| Formula | Symmetry | Case | Method | Remark | Result | expt. |
|---|---|---|---|---|---|---|
| rhombohedral Y2CaO | No. 166 | (10-14)-oriented surface | r²SCAN | - | surface energy 0.76 J/m2 | - |
| chalcopyrite AgInSe2 | I-42d | - | HSE | - | calculated least direct gap 0.93 eV | band gap = 1.18 eV |
| tetragonal ZnCuAgGeTe4 | No. 82 | (101)-oriented surface | r2SCAN+rVV10 | - | surface energy 0.48 J/m2 | - |
| monoclinic SnBeAsP | No. 9 | titanium-on-tin substitution (Ti_{Sn}) | r2SCAN, against HSE06's band edges | - | defect's acceptor level, above the valence-band top 0.96 eV; defect's deepest level, from the nearer band edge 0.43 eV; peak of the defect's emission 0.86 eV; defect's classical barrier to capture 1.86 eV | - |
| orthorhombic HfO2 | No. 60 | - | r²SCAN | - | density 9.51 g/cm³; energy above competing phases 27 meV/atom; cohesive energy 7.79 eV/atom | HfO2 (monoclinic, P21/c): cohesive energy = 7.81 eV per atom (atomization enthalpy at 298 K, thermochemical cycle); HfO2 (phase not stated): density = 10.2 g/cm³ |
| rhombohedral GdNa3I3Br3 | No. 146 | - | r2SCAN+rVV10 | - | density 4.15 g/cm³; energy above competing phases 34 meV/atom; cohesive energy 3.35 eV/atom | - |
| tetragonal CdMgSi2As4 | No. 82 | - | HSEsol | - | volume 23.1 Å³/atom | - |
| monoclinic Pt2Ca2Sb | No. 15 | - | r²SCAN | - | bulk modulus 84 GPa | - |
| YCuOSe | P4/nmm | - | GGA-PBEsol | - | magnetic moment 0.00 μB/atom | - |
| LaAl12 | I4/mmm | (310) surface | r²SCAN | - | work function 4.06 eV | - |
| HfZr3 | P63/mmc | - | r2SCAN+rVV10 | - | density 8.17 g/cm³; energy above competing phases 36 meV/atom; cohesive energy 6.14 eV/atom; states at Fermi level 0.70 per eV per atom | - |
| L10 CoPt | P4/mmm | (100) surface | r2SCAN+rVV10 | - | work function 4.76 eV | - |
| cubic GaSc3O6 | No. 206 | - | r²SCAN | - | mean surface energy of the equilibrium shape 1.035 J/m²; share of the equilibrium shape on its main form of face 100 %; flatness of the equilibrium shape 1; elongation of the equilibrium shape 1; sphericity of the equilibrium shape 0.85; formation energy of a 5 nm particle -3.265 eV per atom | - |
| HgIn2Se4 | I-4 | - | r2SCAN+rVV10 | - | density 6.19 g/cm³; energy above competing phases -22 meV/atom; cohesive energy 2.97 eV/atom | density = 6.3 g/cm³ (defect chalcopyrite) |
| orthorhombic In4RhCa | No. 51 | - | RPBE | +3.16 eV on another face | adsorption energy of C by RPBE 3.50 eV | - |
| CuCrO4 | Cmcm | - | GGA-PBEsol | - | magnetic moment 0.17 μB/atom | - |